DFT-r2SCAN gives C on Al's site next to F on O's site in alpha-Al2O3 (R-3c) (charge +2, atom: O with 1 C at 1.31 Å and 1 Al at 2.03 Å, 1.3 Å from the defect) a ground-state partial charge on oxygen from Bader analysis of -1.38 e and a change in O Bader charge relative to the perfect crystal of 0.29 e.
r²SCAN on r²SCAN+rVV10 geometries predicts that an O atom (in C5MoO5; bonded to C; O-C 1.15 Å) of the adsorbed product of the step Mo(CO)6 → Mo(CO)5* + CO on monoclinic HfO2(-111) hydroxylated to 2.3 bridged and 2.3 terminal OH groups/nm² (θ = 0.76 nm⁻²) (remark: the product may have lower forms) has an initial-state Bader charge of O (no core hole) of -1.15 e, a Q_Bader of O (final state, incl. core-hole charge) of -0.68 e and a ΔN_Bader of the adsorbate (core-hole state minus ground state, overestimates charge transfer) of 0.15.
DFT-r2SCAN predicts that a vacancy on the Si sublattice complexed with S substituting for O in α-quartz silicon(IV) oxide (No. 154) (in the q = +2 charge state) has an atoms-in-molecules (AIM) charge of one oxygen atom 4.7 Å from the defect's center of -1.61 e, an atoms-in-molecules (AIM) charge of one oxygen atom 5.5 Å from the defect's center of -1.61 e and a Si Bader charge averaged over 2 atoms located 5.7 Å from the center of the defect of 3.21 e.
DFT-r2SCAN predicts that Al substituting for Zn in indium gallium zinc oxide (No. 10) (Ga and Zn ordered in rows, charge +1, atom: O with 1 Al at 1.83 Å and 2 Ga at 1.96 to 1.97 Å, 1.8 Å from the defect) has a ground-state partial charge on oxygen from Bader analysis of -1.44 e and a change in O Bader charge relative to the perfect crystal of -0.14 e.